Computed values

Formula & Symmetry & Case & Method & Remark & Result \\
\hline
diamond-cubic Ge & Fd-3m & In on Ge's site next to S on Ge's site, at the measured lattice, charge 0, spin 1/2, about C3v symmetry, nucleus: S with 3 Ge at 2.47 to 2.48 Å and 1 In at 2.65 Å, part of the defect, 2.47 Å from the atom with the most spin & PBEsol on HSE06 geometries & the cell is far too small for this state; sensitive to the k-mesh & ³³S quadrupolar coupling constant C_Q 10.9 MHz; ∫(ρ↑ − ρ↓) dV over the atom's Voronoi cell 0.048 electrons \\
wurtzite AlN & P63mc & S on N's site next to S on N's site, charge -1, spin 1/2, about Cs symmetry, nucleus: S with 4 Al at 2.21 to 2.37 Å, part of the defect, 3.35 Å from the atom with the most spin & r2SCAN on HSE06 geometries & - & ³³S quadrupolar coupling constant C_Q 2.94 MHz; ∫(ρ↑ − ρ↓) dV over the atom's Voronoi cell 0.000 electrons \\
wurtzite GaN & P63mc & Li on Ga's site next to S on N's site, charge 0, spin 1/2, about Cs symmetry, nucleus: S with 3 Ga at 2.23 to 2.25 Å and 1 Li at 2.25 Å, part of the defect, 3.19 Å from the atom with the most spin & DD-PBE0 on HSE06 geometries & - & ³³S quadrupolar coupling constant C_Q 8.00 MHz; ∫(ρ↑ − ρ↓) dV over the atom's Voronoi cell 0.032 electrons \\
4H-silicon carbide & - & Be_Si–S_C complex, 4H polytype, charge +1, spin 1/2, on the hexagonal site of Si and the quasi-cubic site of C, about C1 symmetry, nucleus: S with 1 Be at 2.09 Å and 3 Si at 2.17 to 2.19 Å, part of the defect, 3.08 Å from the atom with the most spin & HSE & - & ³³S quadrupolar coupling constant C_Q 9.41 MHz; asymmetry of the EFG tensor 0.16; ∫(ρ↑ − ρ↓) dV over the atom's Voronoi cell 0.025 electrons; net s-electron spin within the atom's projector augmented-wave sphere 0.001 electrons; PAW-sphere p spin population of the atom 0.018 electrons; d contribution to the site's PAW-sphere spin magnetisation 0.001 electrons \\
GaAs (gallium arsenide) & - & S_As–V_Ga complex, charge -1, spin 1/2, about Cs symmetry, nucleus: S with 3 Ga at 2.37 Å, part of the defect, 3.93 Å from the atom with the most spin & HSE & - & ³³S quadrupolar coupling constant C_Q 19.9 MHz; asymmetry of the EFG tensor 0.05; ∫(ρ↑ − ρ↓) dV over the atom's Voronoi cell 0.004 electrons; PAW-sphere p spin population of the atom 0.002 electrons \\
Si (silicon) & - & S_Si–Sn_Si complex, charge +1, spin 1/2, about C3v symmetry, nucleus: S with 3 Si at 2.41 to 2.42 Å and 1 Sn at 2.65 Å, part of the defect, 2.41 Å from the atom with the most spin & r2SCAN on HSE06 geometries & probably depends on the cell's size & ³³S quadrupolar coupling constant C_Q 7.09 MHz; ∫(ρ↑ − ρ↓) dV over the atom's Voronoi cell 0.039 electrons \\
monoclinic hafnia & P2₁/c & S_O–Zr_Hf complex, charge +1, spin 1/2, on the O site with 3 Hf at a mean 2.08 Å, about C1 symmetry, nucleus: S with 2 O at 2.35 to 2.58 Å, 3 Hf at 2.43 to 2.78 Å and 1 Zr at 2.89 Å, part of the defect and with the most spin & r2SCAN on HSE06 geometries & this charge is never the stable one & ³³S quadrupolar coupling constant C_Q -30.2 MHz; ∫(ρ↑ − ρ↓) dV over the atom's Voronoi cell 0.525 electrons \\
wurtzite ZnO & P63mc & Li on Zn's site next to S on O's site, charge 0, spin 1/2, about Cs symmetry, nucleus: S with 3 Zn at 2.28 to 2.30 Å and 1 Li at 2.43 Å, part of the defect and with the most spin & r2SCAN on HSE06 geometries & this charge is never the stable one & ³³S quadrupolar coupling constant C_Q -15.7 MHz; ∫(ρ↑ − ρ↓) dV over the atom's Voronoi cell 0.372 electrons \\